DFT results

ordered In0.5Ga0.375Al0.125N in P3m1, no. 156 (-1.5% (11-20) biaxial strain) was studied in MACE-MPA-0 (machine-learned potential), where its energy relative to the unstrained cell equals 4.706 meV/atom and its mean in-plane stress, positive in tension equals -3.631 GPa.

Ti2MoNbRu4 in Pmmm, no. 47 ((100) plane strained biaxially by -3.6%, remaining dimensions unchanged) was studied in PET-MAD-S 1.6 (machine-learned potential), where its energy relative to the unstrained cell equals 54.18 meV/atom and its mean in-plane stress, positive in tension equals -17.13 GPa.

W2MoO9 in P-3m1, no. 164 (+1.2% (0001) biaxial strain) was studied in MACE-MPA-0 (machine-learned potential), where its energy relative to the unstrained cell equals 3.364 meV/atom and its mean in-plane stress, positive in tension equals 3.118 GPa.

Within CHGNet 0.3.0 (machine-learned potential), TiBiFe2O6 in R3, no. 146 (-3% (11-20) biaxial strain) is found to have an energy relative to the unstrained cell of 10.31 meV/atom and a mean in-plane stress, positive in tension of -4.481 GPa.

α-BeBr2 (uniaxially strained by -1.2% along [001]) was studied in PET-OMat-S+D3(BJ) (machine-learned potential), where its energy relative to the unstrained cell equals 0.511 meV/atom and its uniaxial stress, positive in tension equals -0.538 GPa.

NaCl-type ScAs ((001) plane strained biaxially by +2%, remaining dimensions unchanged) was studied in PET-OMat-S (machine-learned potential), where its energy relative to the unstrained cell equals 10.56 meV/atom and its mean in-plane stress, positive in tension equals 3.856 GPa.

Within PBEsol, LiInOTe in Pmm2, no. 25 (-2.25% (001) biaxial strain) (remark: doubtful) is found to have an energy relative to the unstrained cell of 2.804 meV/atom.

Within PBE, Zn2SiO4 in I-42d (-3% biaxial strain in the (001) plane, other dimensions held) is found to have an energy relative to the unstrained cell of 20.35 meV/atom and a mean in-plane stress, positive in tension of -8.991 GPa.

Mg2Cd4ZnS7 in R-3m (+2% biaxial strain in the (0001) plane) was studied in PBE, where its energy relative to the unstrained cell equals 6.431 meV/atom and its mean in-plane stress, positive in tension equals 2.598 GPa.

half-Heusler MgCuBi (+2.25% (110) biaxial strain) was studied in PET-OMAD-S (machine-learned potential), where its energy relative to the unstrained cell equals 6.719 meV/atom and its mean in-plane stress, positive in tension equals 2.168 GPa.

ZrGeTe in P4/nmm (+2.4% uniaxial strain along [001], other dimensions held) was studied in PET-OMat-S+D3(BJ) (machine-learned potential), where its energy relative to the unstrained cell equals 5.372 meV/atom and its uniaxial stress, positive in tension equals 3.111 GPa.

ordered Ba0.5Sr0.5TiO3 in P4/mmm, no. 123 (-1% (110) biaxial strain) was studied in MACE-MPA-0+D3(BJ) (machine-learned potential), where its energy relative to the unstrained cell equals 2.979 meV/atom and its mean in-plane stress, positive in tension equals -3.913 GPa.

PbSnSSe in R3m (+6.75% shear strain between [1-100] and [0001]) was studied in PBE, where its energy relative to the unstrained cell equals 12.95 meV/atom and its shear stress equals 2.344 GPa.

Within PET-OMat-S (machine-learned potential), ZrNb5CN5 in P3m1, no. 156 (uniaxially strained by +3% along [11-20]) is found to have an energy relative to the unstrained cell of 12.11 meV/atom and a uniaxial stress, positive in tension of 11.71 GPa.

Sb2S3 in R-3m, no. 166 (+2.4% (0001) biaxial strain) was studied in r2SCAN+D3(BJ), where its energy relative to the unstrained cell equals 9.531 meV/atom and its mean in-plane stress, positive in tension equals 2.591 GPa.

Within PBE, PbBaZr2O6 in P4/mmm, no. 123 (uniaxially strained by +2% along [100], zero transverse strain) is found to have an energy relative to the unstrained cell of 5.194 meV/atom and a uniaxial stress, positive in tension of 5.327 GPa.